Computed values

| Formula | Space group | System | Theory | Remark | Principal ²⁹Si hyperfine value (smallest in size) [MHz] | Principal ²⁹Si hyperfine value (middle in size) [MHz] | Principal ²⁹Si hyperfine value (largest in size) [MHz] |
|---|---|---|---|---|---|---|---|
| 4H-carborundum | - | H at an interstitial site next to a Ti dopant on a Si site, 4H polytype, charge 0, spin 1/2, on the quasi-cubic site of Si, about Cs symmetry, nucleus: Si with 4 C at 1.83 to 1.90 Å, 3.16 Å from the atom with the most spin, mean of 2 alike | HSE06 | this charge is never the stable one; the isotropic part lacks core polarization | -8.99 | -9.57 | -11.7 |
| diamond cubic elemental silicon | - | substitutional Se atom next to a substitutional Se atom, charge +1, spin 1/2, about D3d symmetry, nucleus: Si with 4 Si at 2.35 to 2.36 Å, 4.41 Å from the atom with the most spin, mean of 6 alike | HSE06 | probably depends on the cell's size; sensitive to the k-mesh; the isotropic part lacks core polarization | -8.03 | -8.15 | -8.26 |
| β-trisilicon tetranitride | P6<sub>3</sub>/m | B dopant on a Si site next to an Al dopant on a Si site, charge -1, spin 1/2, about Cs symmetry, nucleus: Si with 4 N at 1.73 to 1.74 Å, 3.39 Å from the atom with the most spin, mean of 2 alike | HSE06 | the isotropic part lacks core polarization | 1.75 | 3.16 | 3.25 |